At the HSE06 level, a (110) film of ScNi (about 9 Å thick, with Pt for the outermost Ni) shows a DOS within ~0.2 eV of E_F of 0.435 states/eV per atom.